Simulation summary

SiH3N(CH3)2* → SiH2N(CH3)2* + H* step on Si-terminated CoSi2(111) at an N,N'-diisopropylacetamidinate (iPr-amd) precoverage of 1.3 nm⁻², 1.49 nm² cell, iPr-amd: N,N'-diisopropylacetamidinate by optB88-vdW//rev-vdW-DF2 (remark: the same calculation in rev-vdW-DF2 missed its lab check on clean surfaces' barriers; any barrier to entering the layer is left out) => TS energy vs. gas-phase reactant 0.25 eV
transition state of the gas-phase protolysis SiH(N(CH3)2)3 + CH3SH → Si(N(CH3)2)3(SCH3) + H2, singlet-state reaction by ωB97X-D3(BJ) => forming H–H bond length 0.92 Å, Mayer BO (H-H, forming) 0.46